DFT results

Crystal & Space group & Method & Calculated band gap [eV] \\
\hline
BaCaSe₄Ti & P4/nbm & DD-r2SCANH & 3.57 \\